Formula & Symmetry & Case & Method & Result \\
\hline
Rh & Fm-3m & Rh-site Ta impurity at the 60° dislocation (b = 1/2⟨110⟩), Burgers vector b = 1/2⟨110⟩, ξ = ⟨110⟩, glide on (111), linear defect density of 1 per 8.0 Å & DFT-PBEsol & distance from Ta to its nearest atom (at the core) 2.64 Å; Löwdin charge of Ta (at the core) 0.27 e; distance of its best site from the core's centre 4.9 Å; excess Voronoi volume of its best site in the clean core 4.4 % \\
Si & Fd-3m & interstitial Ta at the 30° Shockley partial, Burgers vector 1/6⟨112⟩, line along ⟨110⟩, glide plane (111), core structure: glide set, with its core atoms paired along the line, one defect per 15.4 Å of line & DFT (r2SCAN) & distance from Ta to its nearest atom (at the core, charge +1) 2.44 Å; Löwdin charge of Ta (at the core, charge +1) 0.24 e; distance of its best site from the core's centre (charge +1) 3.4 Å; excess Voronoi volume of its best site in the clean core (charge +1) 2.3 % \\
Al & Fm-3m & substitutional Ta on the Al site at the 1/2⟨110⟩ edge dislocation, Burgers vector b = 1/2⟨110⟩, ξ = ⟨112⟩, glide on (111), linear defect density of 1 per 9.8 Å & DFT-PBEsol & distance from Ta to its nearest atom (in the bulk) 2.81 Å; Löwdin charge of Ta (in the bulk) 0.04 e \\
RhAl & Pm-3m & Ta on Rh's site at the antiphase boundary on (110), with a shift of 1/2[1-11], after sliding sideways from the ideal structure & DFT (r2SCAN) & distance from Ta to its nearest atom (on the site nearest the fault plane) 2.635 Å; Bader charge of Ta (far from the fault) -0.68 e; distance from Ta to its nearest atom (far from the fault) 2.657 Å; relaxation volume (far from the fault) 7.5 Å³ \\